PBEsol run on TiVO4 [Pmn2_1, No. 31], (001) in-plane biaxial strain of +1.5% finished: calculated energy gap = 0.00 eV
rev-vdW-DF2 run on Nb4S3Se3Te2 [P3m1, No. 156] finished: calculated energy gap = 0.00 eV